crystal	symmetry	theory	remark	energy of mixing from ScVO4 and AlVO4 in the I41/amd structure [meV/atom]
ScAlV2O8	I-4m2	LDA+U	doubtful: it includes the strain energy of another functional's geometry	40.07